We ran PBEsol ΔSCF on r2SCAN+rVV10 geometries on an O atom (bonded to 2 Si of the surface) of reacted MeSO3H (split into CH4O2S (with no bond to the surface) and O (on Si)) on OH/H-terminated Si(100)-(2×1) (one of each per dimer, all OH on the same side of the dimer row) (coverage = 0.85/nm2) (remark: its lab check passed, but had no case like this; other products may be lower) and found that its O 1s binding energy (referenced to the vacuum level of the adsorbate-free surface, calibrated to one measured line) is 535.72 eV.
We ran r2SCAN ΔSCF on HSE06 geometries on the mean line of the regular O atoms inside the amorphous SiO2 in a stack of 4H-SiC with SiO2 films on its polar faces (model 3) (remark: one small model of the interface) and found that its binding energy of the oxygen 1s core level from the top of the 4H-SiC valence band, calibrated using one experimental line is 531.56 eV.
When an O atom (bonded to C, and to Ru of the surface; one of 3 alike) of intact adsorbed W(CO)6 on bare (0001)-oriented ruthenium surface (coverage = 0.99/nm2) is calculated with r2SCAN ΔSCF on r2SCAN+rVV10 geometries (remark: its lab check passed, but had no case like this; at best metastable, as a reacted form is lower), the EB(O 1s) (EF = 0, calibrated to one experimental line) is 530.81 eV.
When a surface O atom (bonded to H and 3 Al; 0.1 Å below the adsorbate-free surface's top heavy atom) beside reacted H2S (split into SH (on Al) and H (on O)) on Al2O3(0001) (α phase, clean surface) (coverage = 0.73/nm2) is calculated with HSE06 ΔSCF on r2SCAN+rVV10 geometries (remark: its lab check passed, but had no case like this; other products may be lower), the O 1s binding energy (referenced to the vacuum level of the adsorbate-free surface, calibrated to one measured line) is 537.75 eV and the XPS chemical shift of O 1s from the substrate component is 2.51 eV.
When an O atom (in CH3O2S; bonded to S, and to Co of the surface) of reacted MeSO3H (split into CH3O2S (on Co) and OH (on Co)) on bare Co(0001) (coverage 1.19 per nm²) is calculated with PBEsol ΔSCF on r2SCAN+rVV10 geometries (remark: its lab check passed, but had no case like this; other products may be lower), the EB(O 1s) (EF = 0, calibrated to one experimental line) is 530.98 eV.
We ran r2SCAN ΔSCF on r2SCAN+rVV10 geometries on an O atom (bonded to 2 Si of the surface; one of 2 alike) of reacted O2 (split into 2 × O (on Si)) on bare CoSi2(111), ending in a Si-Co-Si trilayer (coverage 0.91 per nm²) (remark: its lab check passed, but had no case like this; other products may be lower) and found that its EB(O 1s) (EF = 0, calibrated to one experimental line) is 530.17 eV.
We ran r2SCAN ΔSCF on r2SCAN+rVV10 geometries on an O atom (bonded to C, and to Hf of the surface; accepting an H bond from O) of intact adsorbed acetylacetone (enol) on amorphous HfO2 with 6.7 OH per nm² (coverage 0.84 per nm²) (remark: its lab check passed, but had no case like this; one small patch, and a learned potential made the glass) and found that its O 1s binding energy (referenced to the vacuum level of the adsorbate-free surface, calibrated to one measured line) is 536.91 eV, its XPS chemical shift of O 1s from the substrate component is 2.57 eV, its O 1s BE shift from the substrate line (initial-state part only) is 1.86 eV and its final-state (screening) contribution to the O 1s binding energy shift from the substrate line is 0.71 eV.
When a surface O atom (bonded to 2 H; accepting an H bond from O, donating 2 H bonds to O; 2.1 Å above the adsorbate-free surface's top heavy atom) beside reacted OH (split into O (on Ti) and H2O (with OH from the slab, with no bond to the surface)) on TiN(111) slab capped by a complete O plane in place of the next N plane, with one O–H bond per three capping O atoms (coverage = 1.08/nm2) is calculated with PBEsol ΔSCF on r2SCAN+rVV10 geometries (remark: its lab check passed, but had no case like this; an idealized termination; other products may be lower), the EB(O 1s) (EF = 0, calibrated to one experimental line) is 533.50 eV.
We ran HSE06 ΔSCF on r2SCAN+rVV10 geometries on an O atom (in C3H6O2; bonded to C, and to Si of the surface) of reacted EtCOOH (turned into C4H9O2 (with CH3 from the slab, on Si)) on α-cristobalite SiO2(101) surface with 2.4 OSi(CH3)3 and 2.4 OH groups per nm² (coverage = 0.61/nm2) (remark: its lab check passed, but had no case like this; one of several forms of this termination; other products may be lower) and found that its O 1s binding energy (referenced to the vacuum level of the adsorbate-free surface, calibrated to one measured line) is 536.34 eV and its XPS chemical shift of O 1s from the substrate component is -0.89 eV.
When a surface O atom (bonded to H and 2 Zr; 0.1 Å above the adsorbate-free surface's top heavy atom) beside reacted acetylacetone (enol) (split into C5H7O2 (on Zr) and H (on O)) on clean m-ZrO2(-111) (coverage = 0.75/nm2) is calculated with r2SCAN ΔSCF on r2SCAN+rVV10 geometries (remark: its lab check passed, but had no case like this; other products may be lower), the O 1s binding energy (referenced to the vacuum level of the adsorbate-free surface, calibrated to one measured line) is 536.64 eV, the XPS chemical shift of O 1s from the substrate component is 1.49 eV, the O 1s BE shift from the substrate line (initial-state part only) is 0.35 eV and the final-state (screening) contribution to the O 1s binding energy shift from the substrate line is 1.14 eV.
We ran LAK ΔSCF on r2SCAN geometries on an O atom (bonded to 1 Ti at 1.96 Å and 2 Hf at 2.09 to 2.24 Å; 2.3 Å from the defect's centre; 2.1 Å into the amorphous HfO2 from the electrode's outer plane) at an O vacancy (2.1 Å into the amorphous HfO2 from the electrode's outer plane) in a stack of TiN(001)/a-HfO2/TiN(001) (+5.2 O/nm²) (remark: atoms' shifts narrowly missed their lab check; one small model of the interface; the stack has a lower, rebuilt form; the oxide's binding energies are probably too high) and found that its EB(O 1s) relative to EF, calibrated to one measured peak is 530.61 eV.
When a surface O atom (bonded to Al, and to Hf of the adsorbate; accepting an H bond from N; level with the adsorbate-free surface's top heavy atom) beside the adsorbed product of the step O-H* + Hf(NMe2)4 → O-Hf(NMe2)3* + HNMe2 on AlN(10-10), with one OH on each top Al and one H on each top N (coverage 1.08 per nm²) is calculated with r2SCAN ΔSCF on r2SCAN+rVV10 geometries (remark: its lab check passed, but had no case like this; the surface is metastable, as it has a lower form; the product may have lower forms), the O 1s binding energy (referenced to the vacuum level of the adsorbate-free surface, calibrated to one measured line) is 534.49 eV.
When a surface O atom (bonded to H and 2 La, and to Zr of the adsorbate; donating an H bond to O; 0.1 Å above the adsorbate-free surface's top heavy atom) beside the adsorbed product of the step O-H* + ZrCp(NMe2)3 → O-Zr(C5H5)(NMe2)2* + HNMe2 on hydroxyl-terminated hexagonal La2O3(0001) with a surface OH density of 10.0 nm⁻² (coverage = 0.83/nm2) is calculated with PBEsol ΔSCF on r2SCAN+rVV10 geometries (remark: its lab check passed, but had no case like this; one of several forms of this termination; the surface is metastable, as it has a lower form; the product may have lower forms; a little less sure, as it converged slowly), the O 1s binding energy (referenced to the vacuum level of the adsorbate-free surface, calibrated to one measured line) is 534.57 eV.
When an O atom (in OH; bonded to H, and to Si of the surface; donating an H bond to O) of reacted O2 (split into 2 × OH (with H from the slab, on Si)) on H-terminated 4H-SiC(0001) (one H per surface Si) (coverage = 1.02/nm2) is calculated with PBEsol ΔSCF on r2SCAN+rVV10 geometries (remark: other products may be lower), the O 1s binding energy (referenced to the vacuum level of the adsorbate-free surface, calibrated to one measured line) is 536.96 eV.
When an O atom (bonded to Mo, and to Ir of the surface) of intact adsorbed MoO2Cl2 on bare (111)-oriented iridium surface (coverage = 0.98/nm2) is calculated with RPBE ΔSCF on r2SCAN+rVV10 geometries (remark: its lab check passed, but had no case like this; partly dissociated, with a bond stretched by over 18%; at best metastable, as a reacted form is lower), the EB(O 1s) (EF = 0, calibrated to one experimental line) is 529.72 eV.
When an O atom (in C2F3O2; bonded to C; accepting an H bond from O) of the adsorbed product of the step OH* + CF3COOH → O2CCF3* + H2O on hydroxyl-covered anatase TiO2(001) with a terminal OH density of 4.7 × 10¹⁴ cm⁻² (coverage = 0.78/nm2) is calculated with HSE06 ΔSCF on r2SCAN+rVV10 geometries (remark: its lab check passed, but had no case like this; the real surface's full reconstruction is left out; the product may have lower forms), the O 1s binding energy (referenced to the vacuum level of the adsorbate-free surface, calibrated to one measured line) is 537.63 eV and the XPS chemical shift of O 1s from the substrate component is 1.88 eV.
When a surface O atom (bonded to H and 2 Ga; 0.4 Å below the adsorbate-free surface's top heavy atom) beside reacted H2S (split into SH (on Zn) and H (on O)) on bare non-crystalline InGaZnO4 (coverage = 0.86/nm2) is calculated with HSE06 ΔSCF on r2SCAN+rVV10 geometries (remark: its lab check passed, but had no case like this; one small patch, and a learned potential made the glass; other products may be lower), the O 1s binding energy (referenced to the vacuum level of the adsorbate-free surface, calibrated to one measured line) is 539.40 eV and the XPS chemical shift of O 1s from the substrate component is 3.36 eV.
We ran r2SCAN ΔSCF on r2SCAN+rVV10 geometries on an O atom (bonded to Ru; accepting 2 H bonds from N) of intact adsorbed RuO4 on amorphous Si3N4 with NH2 and NH surface densities of 4.3 and 4.3 nm⁻², respectively (coverage = 0.86/nm2) (remark: its lab check passed, but had no case like this; one small patch, and a learned potential made the glass; the surface is metastable, as it has a lower form; a bond of the surface opens; less sure, as electrons probably drifted into a level that the hole pulls down) and found that its O 1s binding energy (referenced to the vacuum level of the adsorbate-free surface, calibrated to one measured line) is 534.56 eV.
When an O atom (in C10H10Co2O4; bonded to C, and to Rh of the surface) of reacted dicobalt hexacarbonyl tert-butylacetylene (split into C10H10Co2O4 (on Rh) and 2 × CO (on Rh)) on bare Rh(111) (coverage 1.01 per nm²) is calculated with PBEsol ΔSCF on r2SCAN+rVV10 geometries (remark: its lab check passed, but had no case like this; other products may be lower), the EB(O 1s) (EF = 0, calibrated to one experimental line) is 530.98 eV.
We ran r2SCAN ΔSCF on r2SCAN+rVV10 geometries on an O atom (bonded to C, and to Al and Ru of the surface) of intact adsorbed HCOOH on bare RuAl(110) (coverage 1.00 per nm²) (remark: its lab check passed, but had no case like this; at best metastable, as a reacted form is lower) and found that its EB(O 1s) (EF = 0, calibrated to one experimental line) is 531.37 eV.
We ran PBEsol ΔSCF on r2SCAN+rVV10 geometries on an O atom (bonded to Ru, and to Si of the surface; one of 3 alike) of intact adsorbed RuO4 on bare NiSi(010), in the setting Pnma, whose b is the shortest axis (coverage 0.89 per nm²) (remark: its lab check passed, but had no case like this; the thin slab distorts; the surface is metastable, as it has a lower form; partly dissociated, with a bond stretched by over 18%; at best metastable, as a reacted form is lower) and found that its EB(O 1s) (EF = 0, calibrated to one experimental line) is 529.56 eV.